Calculated properties

Ra₂EuBiO₆ (R-3, rhombohedral) was studied in r2SCAN meta-GGA, where its abs(m_spin) on Eu (SOC) equals 5.88 μ_B.
Within r2SCAN meta-GGA, NbNi₄Ga (C2/m, monoclinic) is found to have a niobium electric field gradient (Vzz) of -5.04 ×10²¹ V/m², a η of the EFG at Nb of 0.86, an abs(CQ) for Nb of 39.0 MHz, a Nb NQR frequency ν_NQR (highest line) of 6.09 MHz, a gallium electric field gradient (Vzz) of -4.24 ×10²¹ V/m² and a η of the EFG at Ga of 0.28.
LaYAgAu (F-43m) was studied in r2SCAN meta-GGA, where its unscreened Drude plasma energy equals 4.49 eV, its lowest plasmon energy equals 11.48 eV, its plasmonic FOM (−Re ε/Im ε) at 633 nm equals 0.45, its solar absorptivity of the opaque material equals 40 %, its T_lum (film thickness 10 nm) equals 44 % and its average interband contribution to Im(ε) in the 800–2500 nm range equals 30.
Within r2SCAN meta-GGA, YHf₂N₃ (P-3m1, trigonal) is found to have an yttrium 4d occupation number per atom of 1.7, an occupied Y 4d band centre relative to EF of -4.00 eV, a hafnium 5d occupation number per atom of 2.3, an occupied Hf 5d band centre relative to EF of -4.71 eV, a nitrogen 2p occupation number per atom of 4.1 and an occupied N 2p band centre relative to EF of -5.18 eV.
Within r²SCAN+rVV10 shifted to the HSE06 gap, SrEuI₄ (P2/m, monoclinic) is found to have a photon energy hν at the 1 per micron onset of direct absorption of 3.27 eV, a calculated absorption threshold measured from the band-gap energy of 0.07 eV, a photon energy hν at the 10 per micron onset of direct absorption of 6.69 eV, an absorption coefficient at 589 nm from direct transitions of 0.00 per μm and a theoretical maximum power conversion efficiency of a 0.5 μm thick solar cell from direct absorption of 2.4 %.
Ba₂PdBi₅ (I4mm, tetragonal) was studied in r²SCAN+rVV10, where its K0 equals 35 GPa.
Within r2SCAN meta-GGA, ThCoSb (F-43m, cubic) is found to have an E above hull of 46 meV/atom, a cohesive energy (E_coh) of 5.09 eV/atom, a density of 9.98 g cm⁻³ and a formation energy E_f calculated with spin–orbit coupling (SOC) of -0.688 eV/atom.
Sr₂Ca₂Zn₃ (R-3m, rhombohedral) was studied in r2SCAN meta-GGA, where its unscreened Drude plasma energy equals 2.57 eV, its minimum principal-axis bare plasma energy ħω_p,min equals 2.50 eV, its lowest plasmon energy equals 9.35 eV, its plasmonic FOM (−Re ε/Im ε) at 633 nm equals 0.80, its solar absorptivity of the opaque material equals 33 % and its T_lum (film thickness 10 nm) equals 46 %.